Calculated properties

| compound | space group | system | functional | remark | result |
|---|---|---|---|---|---|
| bare Ge(100), with buckled dimers (p(2×2)) | - | C atom (bonded to 3 H and N; one of 2 alike) of intact adsorbed SiMe3(NMe2), coverage 0.78 per nm² | r2SCAN ΔSCF on r2SCAN+rVV10 geometries | its lab check passed, but had no case like this | C 1s XPS binding energy referred to the vacuum level of the surface before adsorption and calibrated to a single measured peak 290.68 eV |
| gaseous HfF3 | - | name: hafnium trifluoride | ωB97M-V//ωB97X-D3(BJ) | - | energy change on structural relaxation of the cation after vertical ionization -0.32 eV; E(anion//anion) − E(anion//neutral) 0.00 eV |
| pair of neutral K and Ba atoms in vacuum | - | lowest electronic state found, relative to the separate atoms | scalar-relativistic LDA | not checked against measurements | V(r = 0.25 Å) 10752.3 eV; V(r = 0.3 Å) 6959.9 eV; V(r = 0.35 Å) 4694.8 eV; V(r = 0.4 Å) 3303.3 eV; V(r = 0.45 Å) 2409.1 eV; V(r = 0.5 Å) 1796.5 eV |
| the reaction HI* + O* → OH* + I* on Si-terminated Mo3Si(110) | - | - | rev-vdW-DF2 | - | dTS(I-H), breaking bond 1.72 angstrom; dTS(H-O), forming bond 1.69 angstrom; TS imaginary mode frequency with a frozen slab (absolute value) 260 cm⁻¹; transition-state net Bader charge of the adsorbate -1.28 e; ZPE difference between transition state and initial state -0.02 eV |
| isolated W atom on defective free-standing ML 1H-MoSe2 (one V_Se, upper Se sublayer) | - | where it lands from below | r2SCAN+rVV10 | - | net atomic charge of W from Bader analysis 0.87 e; distance of closest approach between W and Mo atoms 2.28 angstrom; distance of closest approach between W and Se atoms 2.38 angstrom |
| the reactant complex of the gas-phase ligand exchange TaCl5 + AlH(CH3)2 → TaHCl4 + Al(CH3)2Cl | - | singlet | ωB97X-D3(BJ) | - | scissile Ta–Cl bond distance 2.54 angstrom; Mayer bond order of the Ta–Cl bond broken in the reaction 0.57; scissile Al–H bond distance 1.58 angstrom; Mayer bond order of the Al–H bond broken in the reaction 0.97; Ta-H bond distance (bond that forms during the reaction) 4.03 angstrom; Mayer bond order of the Ta–H bond formed in the reaction 0.00 |
| Au | #225 | free-standing (100) slab, 3.1 nm thick,, 15 atomic layers | RPBE on rescaled r2SCAN geometries | this method missed its lab check on elements' work functions | work function Φ 4.89 eV |
| the second transition state in the aqueous cleavage of the Ti-N bond of Ti(OH)3-NHTi(OH)3 (a cluster model of the oxidised surface of a nitride of Ti) by H2SO4 | - | 3 further explicit waters, etchant at 1 mol/L, its parts already together, a path on which the metal first binds the new group; at this point: Ti-O forms | B3LYP-D4/C-PCM | - | r(Ti–N_leaving) 2.101 angstrom; unsigned wavenumber of the imaginary mode 140 cm⁻¹; length of the forming Ti–O bond 2.769 angstrom; ∠(forming bond, bond to LG) 83 ° |
| amorphous Ta2O5 with 4.7 OH/nm² | - | reaction O-H* + Ru(tmm)(CO)3 → O-Ru(CO)3(tmm·H)* (Ru(tmm)(CO)3 = tricarbonyl(trimethylenemethane)ruthenium) at a full inhibitor layer of acetylacetone (enol) (bound by Hacac + OH* → C5H7O2* + H2O; 3.1 per nm²), less one molecule per cell,, 1.27 nm² cell | r2SCAN+rVV10 | not checked against measurements; one patch of a glass that a learned potential made; the slab has a lower form | transition-state energy relative to the separated reactants 0.33 eV; Ea from the adsorbed state 1.20 eV; change in transition-state energy on inhibition, inhibited minus uninhibited, most favourable site on each surface 0.08 eV; ΔE_rxn (separated reactants → adsorbed products) -0.62 eV |
| the gas-phase dissociative electron attachment e⁻ + RhCl2(NH2) → RhCl2 + NH2⁻ | - | - | r2SCAN-D4//ωB97X-D3(BJ) | not checked against measurements; a ground state's spin is unsure | thermodynamic energy threshold E_thr at 0 K 1.78 eV |
| Ni3In2S2 | R-3m | r2SCAN structure | HSE06 | - | areal ballistic conductance for transport normal to the (0001) plane 0.250 ×10¹⁵ S/m²; areal ballistic conductance for transport normal to the (10-10) plane 0.374 ×10¹⁵ S/m²; areal ballistic conductance for transport normal to the (11-20) plane 0.389 ×10¹⁵ S/m²; areal ballistic conductance for transport normal to the (10-11) plane 0.370 ×10¹⁵ S/m² |
| the gas-phase ligand exchange GaF3 + AlH(CH3)2 → GaHF2 + Al(CH3)2F | - | - | r2SCAN-D4//ωB97X-D3(BJ) | not checked against measurements | reaction enthalpy ΔHr (298 K) -144.4 kJ mol⁻¹ |
| surface reaction cyclo[CH2CH2CHCHCH](ads) → CpH(ads) + H(ads) on NbSi2(10-12) with Si termination | - | - | r2SCAN+rVV10//rev-vdW-DF2 | not checked against measurements | reaction energy at infinite separation of the adsorbed species 0.05 eV |
| InGaZnO4 | #10 | complex of a F-for-O substitution and a Li-for-Zn substitution, Ga and Zn ordered in rows, charge +2, spin 1, on the O site with 3 In and 1 Zn at a mean 2.12 Å, about C1 symmetry | HSE06 | - | total spin population on the F atoms 0.01 electrons; total spin population on the Ga atoms -0.04 electrons; total spin population on the In atoms -0.01 electrons; total spin population on the Li atoms -0.01 electrons; total spin population on the O atoms 2.03 electrons; total spin population on the Zn atoms 0.01 electrons |
| acid ionization C5H12NO2S⁺(aq) ⇌ H⁺(aq) + C5H11NO2S(aq) | - | ligand, in any protonation state: L-methioninate | r2SCAN-D4/SMD//B3LYP-D4 with no outer waters and a literature proton hydration energy | the same calculation in ωB97M-V/SMD missed its lab check; the method's mean absolute error on like measurements is 3.4 log units | pKa value at 25 °C 2.0 |
| Ta-terminated rock-salt TaN(111) / hcp Ru(0001) junction | - | listed from the bottom up, matched at 3:4 surface cells, strained by up to 0.2%, each crystal's close-packed rows turned from the last one's by 30° | r2SCAN | an idealized interface | net Q_Bader/A of the bottom TaN 5.8 e/nm²; net Bader charge per unit area of the upper Ru -5.8 e/nm² |
| Br-covered Al(111) at a coverage of 1.2 Br atoms/nm², starting from the clean surface | - | reaction 1/2 Br2(g) → Br(surface), 0.83 nm² cell | r2SCAN+rVV10 | this method missed its lab check | ΔEr averaged over coverage from 0 to this value -1.90 eV |
| pair of neutral P and Br atoms in vacuum | - | lowest electronic state found, spin-unrestricted | scalar-relativistic CCSD(T) | unlike r2SCAN's | N↑ − N↓ at 0.6 Å separation 2 |
| SiHF_ads → SiH_ads + F_ads on silicon-terminated TaSi2(10-12) | - | - | optB88-vdW//rev-vdW-DF2 | the same calculation in rev-vdW-DF2 missed its lab check; the surface itself rearranges | intrinsic activation energy of the surface step, from the adsorbed reactant 0.64 eV |
| amorphous SiO2 with 4.1 OH/nm² | - | (1,3-cyclohexadiene)(p-cymene)ruthenium adsorbed, 1.45 nm² cell | transition-state theory on rev-vdW-DF2//r2SCAN+rVV10 | not checked against measurements; one patch of a glass that a learned potential made; the slab has a lower form | Ea(molecular desorption, 250 °C) in the Arrhenius rate law 0.99 eV; log10 of the first-order rate constant for molecular desorption in s⁻¹ at 150 °C 7.2; log10 of the first-order rate constant for molecular desorption in s⁻¹ at 250 °C 9.5; log10 of the first-order rate constant for molecular desorption in s⁻¹ at 350 °C 11.0; log10 of the first-order rate constant for molecular desorption in s⁻¹ at 450 °C 12.1 |
| gaseous BMe2(CH2tBu) | - | name: dimethyl(neopentyl)borane | binary-encounter-Bethe (BEB) theory on Hartree-Fock orbitals with an ωB97M-V threshold | not checked against measurements | σ_ion (total, electron impact, 100 eV) 20.4 Å²; σ_ion (total, electron impact, 200 eV) 16.1 Å²; σ_ion (total, electron impact, 500 eV) 9.36 Å²; σ_ion (total, electron impact, 1000 eV) 5.66 Å² |
| glassy HfO2 | - | reaction Hf-O + HCl → Hf-Cl + H-O of one molecule with one Hf-O bond, at one 2.12 Å bond picked as typical, with the attacked Hf bonded to 7 O, and the leaving O to 4 Hf at angles of 97°, 103° and 104° to the bond | r2SCAN+rVV10 | this method missed its lab check on reaction energies; a learned potential made the glass; other bonds change too; the search is unsure in glasses with a metal; the molecule falls apart with no barrier; the attacked bond doesn't fully break; includes a lasting rearrangement of the glass | reaction free energy (25 °C, 1 bar of each gas) 2.46 eV; reaction free energy (400 °C, 1 bar of each gas) 3.10 eV; reaction free energy (900 °C, 1 bar of each gas) 3.92 eV |
| the gas-phase dissociative electron attachment e⁻ + AlMeI2 → AlMeI + I⁻ | - | - | r2SCAN-D4//ωB97X-D3(BJ) | not checked against measurements | thermodynamic energy threshold E_thr at 0 K 0.46 eV |
| pristine (100) face of TiN | - | ordered monolayer of the carboxylic acid C3H6O2 (R-COOH → RCOO* + ½ H2, R = ethyl), 3.74 molecules per nm², 1 per cell | BEEF-vdW on rev-vdW-DF2 geometries | not checked against measurements | per-molecule reaction energy ΔEr (from the uncoated surface and gaseous reactant, ΔEr < 0 favorable) -2.16 eV; φ (uncoated substrate) 3.15 eV |
| missing O atom near the interface of amorphous HfO2 with amorphous InGa3Zn2O8 | - | 2.5 Å into the amorphous InGa3Zn2O8 from interface 1, at a site bonded to 2 Ga + 1 In | r2SCAN | one site in one model; one charge is only metastable; the glass itself may hold the carrier; includes a wider rearrangement of the stack; a lower structure may be missing; the same calculation in HSE06 missed its lab check | +2/0 trap level above the valence band edge of amorphous InGa3Zn2O8 1.86 eV |
| clean alpha-phase MoO3(010) substrate after MoF6 adsorption | - | coverage 0.77 per nm², intact | r2SCAN+rVV10 | - | E_def(surface) 0.01 eV; adsorbate preparation energy 0.01 eV; adsorbate-slab interaction energy, excluding deformation energies -0.42 eV; ΔEc,nl on adsorption (nonlocal dispersion term) -0.27 eV |
| AlSb | F-43m | P on Sb's site, neutral, 1e20 defects/cm³ | HSE06 (partly with r2SCAN force constants) + T-matrix and Boltzmann transport | the same calculation in r2SCAN missed its lab check | κL (300 K, defect mass perturbation only) 36.1 W m-1 K-1; κL (300 K, defect IFC perturbation only) 49.3 W m-1 K-1 |
| adsorbate-free Si(001)-(2x1) | - | band of the Ge-H stretch of GeH bonded to B, Ge and two Si (one mode per cell) at the reacting site after the step BH3(g) → BH2* + H* (at the two atoms of one dimer (bare Ge and bare Ge)), 2.4 nm² cell | rev-vdW-DF2 | the product may have lower forms | harmonic frequency 1910 cm⁻¹ |
| gas-phase ion-pair formation e⁻ + GeCl(OMe) → Ge(OMe)⁺ + Cl⁻ + e⁻ | - | - | ωB97M-V//ωB97X-D3(BJ) | not checked against measurements | thermodynamic energy threshold E_thr at 0 K 7.14 eV |
| substitutional N at the O site in a-InGaZnO with In:Ga:Zn = 10:1:1 | - | at an O site originally bonded to In at 2.09 Å, In at 2.15 Å, In at 2.26 Å, In at 2.42 Å | DD-PBE0 | a learned potential made the glass; not checked against measurements, and a related check on crystals missed; one site in one model; includes a lasting rearrangement of the glass | charge-state transition level (1−/1+) under the CBM 0.70 eV; charge-state transition level (1−/1+) referenced to the VBM 2.02 eV |
| pair of neutral F and Re atoms in vacuum | - | lowest electronic state found, classical scattering by the repulsive part of the potential, by centre-of-mass energy | scalar-relativistic MP2 | not checked against measurements | momentum transfer cross-section σmt at a collision energy of 100 eV 2.89 Å²; momentum transfer cross-section σmt at a collision energy of 300 eV 1.81 Å²; momentum transfer cross-section σmt at a collision energy of 1000 eV 0.978 Å²; momentum transfer cross-section σmt at a collision energy of 3000 eV 0.484 Å² |
| aqueous conversion of [VO2F2(OH)]²⁻ (trigonal bipyramidal, singlet) to [VO2F2(OH)]²⁻ (square pyramidal, singlet) | - | - | ωB97M-V/SMD//B3LYP-D4 with 12 explicit outer waters and a learned potential's vibrations | not checked against measurements; unsure by about 10 kJ/mol | ΔG° at 25 °C 14.0 kJ mol⁻¹ |